Calculated properties

We ran DFT (r2SCAN) on a Ga atom (bonded to 4 O; 3.96 Å from the defect) at an O vacancy holding one H (charge +1; as H on metal; the missing O was bonded to 2 Ga and 1 Zn; nearest metals Zn at 2.2 Å, Ga at 2.2 Å, Ga at 2.4 Å, Zn at 2.8 Å and Ga at 3.2 Å) in amorphous-phase InGaZnO₄ (remark: such values missed their lab check; a learned potential made the glass) and found that its C_Q (e²qQ/h) of ⁷¹Ga is -11.5 MHz and its quadrupolar asymmetry is 0.33.